Computed values

* tetragonal GaZn2CaSi [#119], (1 0 0) slab, 4.0 Å slab: HSE theoretical band gap 0.00 eV
* Y4Co3Ga [Pmm2]: r²SCAN theoretical band gap 0.00 eV
* tetragonal Bi3O4I [#123]: DD-RSH-CAM theoretical band gap 2.43 eV
* tetragonal Sn3IrLa [#107], (1 0 0) slab, 9.5 Å slab: optB88-vdW theoretical band gap 0.00 eV